CsCaHClF in #47 was studied in HISS (remark: doubtful: the cell and its end members may not have kept one structure), where its energy of mixing from CsCaHF2 and CsCaHCl2 in the P4/mmm structure equals 47.23 meV/atom.